Task: estimate the r2SCAN result for Ag6BaSr12 (Im-3) (remark: metallic, and in good metals electrons carry most of the heat).
Answer: K/G 2.13, longitudinal speed of sound 2.61 km/s, transverse wave speed c_T 1.40 km/s, Debye sound velocity v_D 1.57 km/s, Debye characteristic temperature 134 K and κ_L,min 0.25 W/(m·K)

Q: What does r2SCAN give for Au2Cu5Si (I4/mmm) (remark: metallic, and in good metals electrons carry most of the heat)?
A: The K/G is 4.62, the longitudinal speed of sound is 4.20 km/s, the transverse wave speed c_T is 1.72 km/s, the Debye sound velocity v_D is 1.95 km/s, the Debye characteristic temperature is 246 K and the κ_L,min is 0.76 W/(m·K).

Task: estimate the r2SCAN result for AsCoNb2 (P2_1/m) (remark: metallic, and in good metals electrons carry most of the heat).
Answer: K/G 1.92, longitudinal speed of sound 6.14 km/s, transverse wave speed c_T 3.41 km/s, Debye sound velocity v_D 3.80 km/s, Debye characteristic temperature 454 K and κ_L,min 1.2 W/(m·K)

Task: estimate the r2SCAN result for gamma-BiB3O6 (P21/c).
Answer: K/G 1.29, longitudinal speed of sound 6.90 km/s, transverse wave speed c_T 4.26 km/s, Debye sound velocity v_D 4.70 km/s, Debye characteristic temperature 670 K and κ_L,min 2.0 W/(m·K)

Q: What does r2SCAN+rVV10 give for Ba2MnScSe5 (Cmc2_1) (remark: metallic, and in good metals electrons carry most of the heat)?
A: The K/G is 2.25, the longitudinal speed of sound is 3.63 km/s, the transverse wave speed c_T is 1.92 km/s, the Debye sound velocity v_D is 2.14 km/s, the Debye characteristic temperature is 211 K and the κ_L,min is 0.45 W/(m·K).

Q: What does r2SCAN give for Ba2AlF7 (C2/c)?
A: The K/G is 3.07, the longitudinal speed of sound is 4.14 km/s, the transverse wave speed c_T is 1.97 km/s, the Debye sound velocity v_D is 2.22 km/s, the Debye characteristic temperature is 263 K and the κ_L,min is 0.71 W/(m·K).

Q: What does r2SCAN give for YZn2 (Imma) (remark: metallic, and in good metals electrons carry most of the heat)?
A: The K/G is 1.56, the longitudinal speed of sound is 4.67 km/s, the transverse wave speed c_T is 2.74 km/s, the Debye sound velocity v_D is 3.04 km/s, the Debye characteristic temperature is 335 K and the κ_L,min is 0.77 W/(m·K).

Q: What does r2SCAN give for Al3Ge3La (R-3) (remark: metallic, and in good metals electrons carry most of the heat)?
A: The K/G is 1.52, the longitudinal speed of sound is 5.20 km/s, the transverse wave speed c_T is 3.08 km/s, the Debye sound velocity v_D is 3.41 km/s, the Debye characteristic temperature is 354 K and the κ_L,min is 0.77 W/(m·K).

Q: What does r2SCAN give for Au5Mg4Sc (P4/mmm) (remark: metallic, and in good metals electrons carry most of the heat)?
A: The K/G is 2.53, the longitudinal speed of sound is 3.71 km/s, the transverse wave speed c_T is 1.89 km/s, the Debye sound velocity v_D is 2.12 km/s, the Debye characteristic temperature is 241 K and the κ_L,min is 0.61 W/(m·K).

Q: What does r2SCAN give for CaLaPt2Si2 (P-3m1) (remark: metallic, and in good metals electrons carry most of the heat)?
A: The K/G is 2.90, the longitudinal speed of sound is 4.20 km/s, the transverse wave speed c_T is 2.04 km/s, the Debye sound velocity v_D is 2.29 km/s, the Debye characteristic temperature is 245 K and the κ_L,min is 0.59 W/(m·K).

Task: estimate the r2SCAN result for ThV2O6(SeO3) (Pbcm).
Answer: K/G 2.74, longitudinal speed of sound 5.57 km/s, transverse wave speed c_T 2.76 km/s, Debye sound velocity v_D 3.10 km/s, Debye characteristic temperature 385 K and κ_L,min 1.1 W/(m·K)

Task: estimate the r2SCAN result for Ag3Ca5 (I4/mcm) (remark: metallic, and in good metals electrons carry most of the heat).
Answer: K/G 2.41, longitudinal speed of sound 3.67 km/s, transverse wave speed c_T 1.90 km/s, Debye sound velocity v_D 2.12 km/s, Debye characteristic temperature 205 K and κ_L,min 0.43 W/(m·K)

Task: estimate the r2SCAN result for B6GaO12PZn3 (R3m).
Answer: K/G 2.01, longitudinal speed of sound 8.90 km/s, transverse wave speed c_T 4.87 km/s, Debye sound velocity v_D 5.43 km/s, Debye characteristic temperature 760 K and κ_L,min 2.3 W/(m·K)

Q: What does r2SCAN give for MnPV (P-62m) (remark: metallic, and in good metals electrons carry most of the heat)?
A: The K/G is 1.43, the longitudinal speed of sound is 7.07 km/s, the transverse wave speed c_T is 4.25 km/s, the Debye sound velocity v_D is 4.70 km/s, the Debye characteristic temperature is 610 K and the κ_L,min is 1.6 W/(m·K).

Q: What does r2SCAN give for Y2Hf2N3 (C2/m) (remark: metallic, and in good metals electrons carry most of the heat)?
A: The K/G is 1.46, the longitudinal speed of sound is 5.93 km/s, the transverse wave speed c_T is 3.55 km/s, the Debye sound velocity v_D is 3.93 km/s, the Debye characteristic temperature is 472 K and the κ_L,min is 1.2 W/(m·K).

Task: estimate the r2SCAN result for Ca4In5Sc (P4/mmm) (remark: metallic, and in good metals electrons carry most of the heat).
Answer: K/G 1.78, longitudinal speed of sound 3.94 km/s, transverse wave speed c_T 2.23 km/s, Debye sound velocity v_D 2.48 km/s, Debye characteristic temperature 246 K and κ_L,min 0.52 W/(m·K)

Q: What does r2SCAN give for SrLaMgZn (F-43m) (remark: metallic, and in good metals electrons carry most of the heat)?
A: The K/G is 1.64, the longitudinal speed of sound is 3.67 km/s, the transverse wave speed c_T is 2.13 km/s, the Debye sound velocity v_D is 2.36 km/s, the Debye characteristic temperature is 225 K and the κ_L,min is 0.45 W/(m·K).

Task: estimate the r2SCAN result for Cu2GeHgS3Se (Cm).
Answer: K/G 2.63, longitudinal speed of sound 4.36 km/s, transverse wave speed c_T 2.19 km/s, Debye sound velocity v_D 2.45 km/s, Debye characteristic temperature 266 K and κ_L,min 0.65 W/(m·K)

Q: What does r2SCAN give for Co3CuTi4 (Pmmm) (remark: metallic, and in good metals electrons carry most of the heat)?
A: The K/G is 2.06, the longitudinal speed of sound is 6.16 km/s, the transverse wave speed c_T is 3.35 km/s, the Debye sound velocity v_D is 3.74 km/s, the Debye characteristic temperature is 466 K and the κ_L,min is 1.3 W/(m·K).

Task: estimate the r2SCAN result for As2CuO7Sr (P2_1/c).
Answer: K/G 1.93, longitudinal speed of sound 4.84 km/s, transverse wave speed c_T 2.68 km/s, Debye sound velocity v_D 2.99 km/s, Debye characteristic temperature 373 K and κ_L,min 1.0 W/(m·K)

Task: estimate the r2SCAN result for CaCuSn (Imm2) (remark: metallic, and in good metals electrons carry most of the heat).
Answer: K/G 1.60, longitudinal speed of sound 4.47 km/s, transverse wave speed c_T 2.61 km/s, Debye sound velocity v_D 2.89 km/s, Debye characteristic temperature 307 K and κ_L,min 0.68 W/(m·K)

Task: estimate the r2SCAN result for PdAg3Au4 (I4/mmm) (remark: metallic, and in good metals electrons carry most of the heat).
Answer: K/G 4.55, longitudinal speed of sound 3.44 km/s, transverse wave speed c_T 1.42 km/s, Debye sound velocity v_D 1.60 km/s, Debye characteristic temperature 186 K and κ_L,min 0.53 W/(m·K)

Task: estimate the r2SCAN result for SrBiCuOSe2 (P21/m).
Answer: K/G 2.08, longitudinal speed of sound 3.54 km/s, transverse wave speed c_T 1.92 km/s, Debye sound velocity v_D 2.14 km/s, Debye characteristic temperature 228 K and κ_L,min 0.52 W/(m·K)

Q: What does r2SCAN give for Al3Ga4Y2 (Cmce) (remark: metallic, and in good metals electrons carry most of the heat)?
A: The K/G is 1.68, the longitudinal speed of sound is 5.30 km/s, the transverse wave speed c_T is 3.05 km/s, the Debye sound velocity v_D is 3.39 km/s, the Debye characteristic temperature is 378 K and the κ_L,min is 0.89 W/(m·K).

Q: What does r2SCAN give for Ba2InSn2 (C2/m) (remark: metallic, and in good metals electrons carry most of the heat)?
A: The K/G is 1.64, the longitudinal speed of sound is 3.15 km/s, the transverse wave speed c_T is 1.83 km/s, the Debye sound velocity v_D is 2.03 km/s, the Debye characteristic temperature is 183 K and the κ_L,min is 0.35 W/(m·K).

Q: What does r2SCAN give for Ga2PdRu (P4/mmm) (remark: metallic, and in good metals electrons carry most of the heat)?
A: The K/G is 2.54, the longitudinal speed of sound is 5.29 km/s, the transverse wave speed c_T is 2.68 km/s, the Debye sound velocity v_D is 3.01 km/s, the Debye characteristic temperature is 372 K and the κ_L,min is 1.0 W/(m·K).

Q: What does r2SCAN give for BPt2Rh4Sc2 (I4/mmm) (remark: metallic, and in good metals electrons carry most of the heat)?
A: The K/G is 2.31, the longitudinal speed of sound is 5.44 km/s, the transverse wave speed c_T is 2.85 km/s, the Debye sound velocity v_D is 3.19 km/s, the Debye characteristic temperature is 391 K and the κ_L,min is 1.1 W/(m·K).

Task: estimate the r2SCAN result for AsCoO3ScSr2 (P4/nmm) (remark: metallic, and in good metals electrons carry most of the heat).
Answer: K/G 1.75, longitudinal speed of sound 5.80 km/s, transverse wave speed c_T 3.30 km/s, Debye sound velocity v_D 3.67 km/s, Debye characteristic temperature 435 K and κ_L,min 1.1 W/(m·K)

Task: estimate the r2SCAN+U+rVV10 result for Br5Cs3Mn (I4/mcm).
Answer: K/G 1.73, longitudinal speed of sound 2.46 km/s, transverse wave speed c_T 1.40 km/s, Debye sound velocity v_D 1.56 km/s, Debye characteristic temperature 138 K and κ_L,min 0.26 W/(m·K)

Q: What does r2SCAN+rVV10 give for SbSe (Imm2) (remark: metallic, and in good metals electrons carry most of the heat)?
A: The K/G is 2.13, the longitudinal speed of sound is 2.79 km/s, the transverse wave speed c_T is 1.50 km/s, the Debye sound velocity v_D is 1.68 km/s, the Debye characteristic temperature is 162 K and the κ_L,min is 0.34 W/(m·K).

Q: What does r2SCAN+rVV10 give for C30H22Co2N4O10 (P-1)?
A: The K/G is 2.48, the longitudinal speed of sound is 5.26 km/s, the transverse wave speed c_T is 2.70 km/s, the Debye sound velocity v_D is 3.02 km/s, the Debye characteristic temperature is 434 K and the κ_L,min is 1.4 W/(m·K).

Q: What does r2SCAN give for PrRhSn (P-62m) (remark: metallic, and in good metals electrons carry most of the heat)?
A: The K/G is 3.05, the longitudinal speed of sound is 4.12 km/s, the transverse wave speed c_T is 1.97 km/s, the Debye sound velocity v_D is 2.21 km/s, the Debye characteristic temperature is 233 K and the κ_L,min is 0.56 W/(m·K).